First-principles data

Formula	Symmetry	Method	V/N [Å³ per atom]
K2ThCl6	C2/c	r²SCAN+rVV10	27
MgMnSn	Pnma	DFT-r2SCAN	21
Na2PdC4	P21/c	DFT-HSE06	15
V2SiO4	Pmma	r²SCAN+U	11